Calculated properties

Crystal & Symmetry & Method & Average nearest-neighbor distance at the 3-coordinate I site [angstrom] \\
\hline
C6H8I2N2Ni & P2/c, #13 & r2SCAN+rVV10 & 2.665 \\
CdGeI4 & C2/m & rev-vdW-DF2 & 3.018 \\